Computed values

Crystal, Space group, Case, Method, Remark, Result
coherent epitaxial Fe film on Ti(0001), -, 1 atomic layer, r2SCAN+rVV10, the slab's magnetism may be an artefact, Φ 3.89 eV; d_min between first-ML atoms and substrate Ti 2.43 angstrom; magnitude of the Hirshfeld spin moment per top-layer atom 2.69 μ_B; first moment of the top layer's d-projected DOS relative to E_F -1.01 eV
clean (0001) surface of cobalt, -, "inhibitor layer of acetic acid (bound by AcOH → C2H3O2* + ½ H2), 1.47 nm² slab cell, inhibitor loading 0.7 molecules/nm²", r2SCAN+rVV10, -, Φ 4.55 eV
Au (gold), Fm3̄m, "unsupported (111) film with a thickness of 0.71 nm, made, thickness of 3 atomic planes", RPBE on rescaled r2SCAN geometries, this method missed its lab check on elements' work functions, work function Φ 5.09 eV
Ag (metallic silver), Fm3̄m, "suspended 0.47 nm diameter [111]-oriented nanowire, 7 atoms per period", RPBE on rescaled r2SCAN geometries, "this method missed its lab check on elements' work functions; run without spin, though it may be magnetic", work function Φ 4.34 eV
Ir (iridium), Fm3̄m, "unsupported (100) film with a thickness of 1.73 nm, made, thickness of 9 atomic planes", r2SCAN, this method missed its lab check on elements' work functions, work function Φ 5.65 eV
"IrSi(011) (Si termination, axes b < a < c) with a CH₃ adlayer", -, 1.57 nm² surface supercell, rev-vdW-DF2, "a forced packing, past saturation", surface work function at 11.4 adsorbates/nm² 4.11 eV; average Bader charge per adsorbate at a coverage of 11.4 nm⁻² -0.38 e; surface work function at 12.1 adsorbates/nm² 4.09 eV; average Bader charge per adsorbate at a coverage of 12.1 nm⁻² -0.37 e
an adlayer of CH3CH(CH2)CH3 on Al/Ni-terminated NiAl(110), -, 0.94 nm² cell, rev-vdW-DF2, -, surface work function at 4.3 adsorbates/nm² 4.07 eV; average Bader charge per adsorbate at a coverage of 4.3 nm⁻² -0.64 e; surface work function at 5.3 adsorbates/nm² 4.04 eV; average Bader charge per adsorbate at a coverage of 5.3 nm⁻² -0.63 e
Nb, Im-3m, "free-standing 1.88 nm thick (110) film, 8 atomic layers", RPBE on rescaled r2SCAN geometries, this method missed its lab check on elements' work functions, work function Φ 4.36 eV
coherent epitaxial W film on Al(111), -, 3 ML thick, r2SCAN+rVV10, -, Φ 4.99 eV; d_min between first-ML atoms and substrate Al 2.75 angstrom; magnitude of the Hirshfeld spin moment per top-layer atom 0.00 μ_B; first moment of the top layer's d-projected DOS relative to E_F 0.08 eV
NbAs, I41md, "free-standing 1.18 nm thick (001) film, 8 atomic layers, unlike faces with the top one Nb-terminated, with 8.3 O atoms/nm² adsorbed in an ordered layer on the top face", PBEsol on rescaled r2SCAN geometries, this method missed its lab check on elements' work functions, mean work function φ (upper and lower surfaces) 5.19 eV
MoP (molybdenum monophosphide), P6̄m2, "unsupported (112̄0) film with a thickness of 1.13 nm, made, thickness of 7 atomic planes", r2SCAN, "this method missed its lab check on elements' work functions; magnetic here, unlike the bulk, perhaps spuriously", work function Φ 4.48 eV
an adlayer of atomic C on Al/Ru-terminated RuAl(110), -, 1.01 nm² cell, rev-vdW-DF2, the surface itself rearranges; at best metastable in rev-vdW-DF2, surface work function at 11.8 adsorbates/nm² 4.65 eV; average Bader charge per adsorbate at a coverage of 11.8 nm⁻² -1.38 e